Computed values

| crystal | space group | case | functional | result |
|---|---|---|---|---|
| HoCoC | P42/mmc | at 5 GPa | PBEsol | lattice constant a 3.547 Å; c 6.645 Å; mass per unit volume 9.372 g/cm3; mean nearest-neighbour distance 1.992 Å; minimum distance from Co to its nearest neighbors 1.773 Å; d_max from Co to its first coordination shell 1.773 Å |
| Ti4FeCo3 | P4/mmm | - | PBEsol | lattice constant a 2.922 Å; c 11.77 Å; mass per unit volume 7.005 g/cm3; mean nearest-neighbour distance 2.535 Å |